Computed values

compound & symmetry & method & G-modulus [GPa] & elastic modulus (E) [GPa] \\
\hline
Cu₂CdSiTe₂Se₂ & Fmm2 & DFT-r2SCAN & 24 & 64 \\
Sr₄AuZn₃ & Pmm2 & DFT-r2SCAN & 11 & 28 \\
HfCoGa & P6̄2m & DFT-r2SCAN & 80 & 205 \\
Ca₂Mg₂As₂O & I4/mmm & DFT-r2SCAN & 55 & 130 \\
HfTiN & Cmmm & DFT-r2SCAN & 114.1 & 289 \\
Ba₃RhO₅ & Immm & DFT-r2SCAN & 39 & 103 \\
Ba₂BiO₄ & I4/mmm & DFT-r2SCAN & 48 & 123 \\
Ba₃Te₂O₉ & P6₃/mmc & r²SCAN+rVV10 & 40 & 102 \\
Y₃CoO₆ & R3̄ & DFT-r2SCAN & 62 & 166 \\
K₂GeF₆ & P3̄m1 & DFT-r2SCAN & 17 & 43 \\
Sc3SiC & P4/mbm & DFT-r2SCAN & 88 & 210 \\
Ag₂MgSiO₄ & I4̄ & r²SCAN+rVV10 & 16 & 45 \\